TM run on NaInAs in C2/m, -1% biaxial strain in the (001) plane finished: density of states within about 0.2 eV of the Fermi level = 0.063 states/eV per atom
r²SCAN run on Cr6GaGe in Pm-3 finished: density of states within about 0.2 eV of the Fermi level = 0.743 states/eV per atom